First-principles data

Compound  Case  Method  Remark  log10(k_f/s⁻¹) at 200 °C  log10(k_f/s⁻¹) at 300 °C  log10(k_f/s⁻¹) at 400 °C  log10 of the backward rate constant in site⁻¹ s⁻¹ at 300 °C and unit coverages  Common logarithm of the reaction probability per molecule striking the surface from the gas at 300 °C
the reaction SiH3N(CH3)2* → N(CH3)2* + SiH3* on Si-terminated MnP-type RhSi(011) (axes b < a < c) precovered with 12.6 Si per nm²  1.58 nm² cell  harmonic transition-state theory on r2SCAN+rVV10//rev-vdW-DF2  the same calculation in rev-vdW-DF2 missed its lab check on clean surfaces' barriers; the surface itself rearranges; the search may have missed a lower arrangement of the layer; DFT didn't follow the whole path  7.5  8.4  9.0  1.9  -1.6